Calculated properties

vacancy-compensated Zn-doped zinc-blende Al0.67Sc0.33N (12.5% of cation sites substituted, 4.17% of N sites vacant), 0 GPa, Al26Sc16Zn6N46 quasirandom supercell, single configuration by r2SCAN (remark: not checked against measurements) -> a lattice parameter 4.571 angstrom
gaseous BMeCl2, name: dichloro(methyl)borane by binary-encounter-Bethe (BEB) theory on Hartree-Fock orbitals with an ωB97M-V threshold (remark: not checked against measurements) -> electron-impact ionisation rate coefficient for Maxwellian electrons at kT = 2 eV 1.3e-16 m³/s, electron-impact ionisation rate coefficient for Maxwellian electrons at kT = 3 eV 1.4e-15 m³/s, electron-impact ionisation rate coefficient for Maxwellian electrons at kT = 5 eV 1.1e-14 m³/s, electron-impact ionisation rate coefficient for Maxwellian electrons at kT = 10 eV 6.7e-14 m³/s
gaseous WOCl4, 10 Pa in 100 Pa of N2 by unimolecular rate theory on PBE0-D3(BJ) (remark: the same calculation in ωB97M-V missed its lab check on main-group rates) -> log10 of an upper bound on the summed rates of all one-step unimolecular decomposition channels in s⁻¹ at 100 °C -21.9, log10 of an upper bound on the summed rates of all one-step unimolecular decomposition channels in s⁻¹ at 200 °C -13.7, log10 of an upper bound on the summed rates of all one-step unimolecular decomposition channels in s⁻¹ at 300 °C -8.6, log10 of an upper bound on the summed rates of all one-step unimolecular decomposition channels in s⁻¹ at 400 °C -5.3, temperature at which the maximum estimate of the total one-step unimolecular dissociation rate reaches 0.01 s⁻¹ 545 °C
hexagonal BN, point defect Mo_B by HSE06 -> r_min(Mo–N), charge state q = -1 1.96 angstrom, Mo dopant offset from the lattice site at q = -1 1.42 angstrom, r_min(Mo–N), charge state q = -2 2.03 angstrom, Mo dopant offset from the lattice site at q = -2 1.47 angstrom
bare Ru(0001), reaction RuO4 → RuO3* + O* at a full inhibitor layer of butyl(dimethylamino)dimethylsilane (bound by SiMe2(nBu)(NMe2) → SiC8H20N* + ½ H2; 1.9 per nm²), 1.57 nm² cell by r2SCAN+rVV10 (remark: an unconfirmed saddle; the inhibitors move aside, over an unknown barrier) -> TS Ru···O distance, shorter reacting contact 2.01 angstrom, reacting Ru-O distance at the transition state (longer of two) 2.30 angstrom
the gas-phase dissociative ionization e⁻ + CO → C⁺ + O + 2 e⁻ by B2GP-PLYP-D3(BJ)//ωB97X-D3(BJ) (remark: not checked against measurements) -> thermodynamic threshold energy at 0 K 22.26 eV
Hg(C2H3O2)(H2O)3⁺ (aq), roughly trigonal bipyramidal, singlet, ligand bound by 2 carboxyl O; ligand, in any protonation state: acetate by ωB97M-V/SMD//B3LYP-D4 with no outer waters -> E_HOMO -10.437 eV, E_LUMO (possibly a diffuse state) -0.370 eV, continuum solvation free energy ΔG_solv -353.4 kJ/mol, electric dipole moment with respect to the center of mass 11.92 D
cubic Mo (space group Im-3m), unsupported 0.63-nm-thick nanosheet with (100) faces, made, slab of 4 atomic layers, ordered H adlayer (10.1 atoms/nm²) on the top surface, 300 K, transport along [011] by r2SCAN (remark: not checked against measurements) -> ballistic conductance per width G/W at -0.2 eV relative to the Fermi level 9.31 G₀/nm, ballistic conductance per width G/W at -0.1 eV relative to the Fermi level 8.80 G₀/nm, ballistic conductance per width G/W at +0.1 eV relative to the Fermi level 7.82 G₀/nm, ballistic conductance per width G/W at +0.2 eV relative to the Fermi level 7.18 G₀/nm
diamond cubic Si (space group Fd-3m), C on Si's site, neutral, 1e20 defects/cm³ by HSE06 (partly with r2SCAN force constants) + T-matrix and Boltzmann transport (remark: the same calculation in r2SCAN missed its lab check) -> mean phonon-defect scattering rate at 1 THz (force-constant perturbation only) 0.014 ns⁻¹, mean phonon-defect scattering rate at 1.5 THz (force-constant perturbation only) 0.080 ns⁻¹, mean phonon-defect scattering rate at 2 THz (force-constant perturbation only) 0.31 ns⁻¹, mean phonon-defect scattering rate at 3 THz (force-constant perturbation only) 3.2 ns⁻¹, mean phonon-defect scattering rate at 4 THz (force-constant perturbation only) 27 ns⁻¹, mean phonon-defect scattering rate at 6 THz (force-constant perturbation only) 100 ns⁻¹
a-InGaZnO4 obtained at a quenching rate of 3 K ps⁻¹, Zn atom (bonded to 4 O; 3.52 Å from the defect) at interstitial H (charge -1; as H on metal; nearest metals Ga at 1.6 Å, In at 2.1 Å, Zn at 2.6 Å, Zn at 3.2 Å and Zn at 3.3 Å) by HSE06 on r2SCAN geometries (remark: such values missed their lab check; a learned potential made the glass; usually not the lowest form at this charge; includes a lasting rearrangement of the glass) -> ⁶⁷Zn NQCC (C_Q) -22.9 MHz
pristine Cu(111), reaction [C4H9S]* + Hf(MeCp)2Me(OMe) → Me* + [C4H9S]Hf(MeCp)2(OMe) (Hf(MeCp)2Me(OMe) = methoxo(methyl)bis(methylcyclopentadienyl)hafnium) at a full inhibitor layer of butanethiol (bound by BuSH → C4H9S* + ½ H2; 6.1 per nm²), less one molecule per cell,, lateral cell area: 1.48 nm² by optB88-vdW//r2SCAN+rVV10 (remark: not checked against measurements; from a constrained structure, not a true saddle) -> ΔE‡ relative to the separated reactants 3.43 eV, reaction barrier from the adsorbed state 4.38 eV
the gas-phase reaction Ti(C5Me5)(OtBu)3 → Ti(C5Me5)(OH)(OtBu)2 + Me2C=CH2 by r2SCAN-D4//PBE0-D3(BJ) (remark: not checked against measurements) -> ΔH_298K for the reaction 66.1 kJ/mol
pristine W(110), bis(tert-butylimido)bis(dimethylamido)molybdenum adsorbed on a full inhibitor layer of butylphosphonic acid (bound by BuPO3H2 → PC4H10O3* + ½ H2; 5.4 per nm²), less one molecule per cell,, lateral cell area: 1.48 nm² by r2SCAN+rVV10 (remark: not checked against measurements; the reference layer relaxed to a lower form) -> E_ads of the molecule (negative = bound) -0.69 eV
isolated slab with 4 metal-atom layers built from bulk P42/nmc ZrO2 in the (110) orientation, indices based on a 3.6 × 3.6 × 5.2 Å unit cell, bare surfaces, symmetry preserved by one-shot HSE06 on r2SCAN+rVV10 orbitals and geometries (remark: not checked against measurements; keeps its phase only while its symmetry is held) -> E_surf (mean of both faces) 2.01 J/m2, energy above the bulk monoclinic (P21/c) polymorph 924.7 meV per cation
AlN, O_N-V_Al complex, charge -1, spin 1/2, about C1 symmetry, nucleus: Al with 4 N at 1.87 to 1.89 Å, 1.88 Å from the atom with the most spin by PBEsol on HSE06 geometries -> ∫(ρ↑ − ρ↓) dV over the atom's Voronoi cell 0.005 electrons
a-SiO_x with x = 1.5 (simulation cell: Si44O66), one H2 molecule, most favorable site in one cell, center to nearest glass atom 2.84 Å before insertion, shortest contact after insertion 2.54 Å for H–O, no thermal motion by r2SCAN+rVV10 (remark: the glass is a bond-switching model) -> QTAIM charge of the molecule 0.00 e, bond length of the molecule 0.747 angstrom, largest shift in position of a host atom 0.05 angstrom, glass strain energy 0.00 eV
halfway point of 1/6[11-2] slip on the (111) plane in random fcc Cu0.75Pt0.25, solute atoms not allowed to segregate by r2SCAN (remark: rough) -> excess volume of the fault per unit area 0.05 angstrom
amorphous HfO2 with 6.7 OH/nm², reaction [C6H5N]H* + Hf(NMe2)4 → [C6H5N]Hf(NMe2)3* + HNMe2 (Hf(NMe2)4 = tetrakis(dimethylamido)hafnium) at a full inhibitor layer of aniline (bound by aniline + OH* → C6H6N* + H2O; 4.2 per nm²), less one molecule per cell,, 1.19 nm² supercell, gas pressure 10 Pa by transition-state theory on rev-vdW-DF2//r2SCAN+rVV10 (remark: not checked against measurements; one patch of a glass that a learned potential made; with estimated vibrations) -> lg(r_net / s⁻¹) per site, competing pathways excluded, T = 150 °C -12.9, lg(r_net / s⁻¹) per site, competing pathways excluded, T = 250 °C -11.8, lg(r_net / s⁻¹) per site, competing pathways excluded, T = 350 °C -11.1
orthorhombic Pca2₁ Hf0.5Zr0.5O2, film orientation (001), biaxial strain +3%, one Hf16Zr16O64 SQS, switching path: uniform, via Pbcm, oxygen through the cation planes by r2SCAN+rVV10 (remark: not checked against measurements) -> energy barrier for polarization reversal 158.2 meV per formula unit, spontaneous polarization P_s (half the switched charge along c) 73.3 μC/cm²
MoO(g) + e⁻ → Mo⁻(g) + O(g) by CCSD(T)//ωB97X-D3(BJ) (remark: not checked against measurements; some of this molecule's thresholds have a large triples correction) -> thermodynamic threshold energy at 0 K 4.63 eV
amorphous SiO2 with 4.1 OH per nm², band of the bend of OH bonded to Si (mixed with the motion of the slab's own bonds; Si-O stretch of OH bonded to Si; the 3rd highest in wavenumber of 4 such; one mode per cell) at the reacting site before the step O-H* + SiMe3(NMe2) → O-SiMe2(NMe2)* + CH4, 1.5 nm² cell by r2SCAN+rVV10 (remark: not checked against measurements; one small patch, and a learned potential made the glass; less sure, as it couples to atoms that were held) -> IR intensity per cell with the field normal to the surface 62 km/mol
polar orthorhombic (Pca21) ZrO2 with Sc on 12.5% of the cation sites and Nb on 12.5% of the cation sites, stress-free cell, one SQS of composition Zr24Sc4Nb4O64, uniform +P to -P reversal, polar ↔ spacer layers by r2SCAN+rVV10 -> average anion displacement relative to the cations 0.571 angstrom, effective charge of an anion over its travel -1.98 e
clean Si(001)-2×1, with its top three layers of Ge, reaction SiHCl3(g) → SiHCl2* + Cl* (dissociative adsorption; the two halves go to the two atoms of one dimer) at whichever two nearby dimer atoms give the lowest path (bare Ge and bare Ge), 2.36 nm² cell by r2SCAN+rVV10 -> interatomic distance of the newly created Si-Ge bond in the reaction product 2.36 angstrom, interatomic distance of the newly created Cl-Ge bond in the reaction product 2.20 angstrom
amorphous In-Ga oxide (In:Ga = 3:1), O atom (bonded to 3 In; 3.77 Å from the defect) at interstitial H (charge -1; as a hydroxyl; nearest metals In at 2.6 Å, In at 2.8 Å, In at 2.8 Å, In at 2.9 Å and Ga at 3.0 Å) by LAK on r2SCAN geometries (remark: such values missed their lab check; a learned potential made the glass; the structure isn't a minimum in HSE06; it may ionize in a larger cell; metals trap two of the electrons, and in HSE06 such forms are almost never as stable as charge +1; includes a lasting rearrangement of the glass) -> ¹⁷O C_Q 4.55 MHz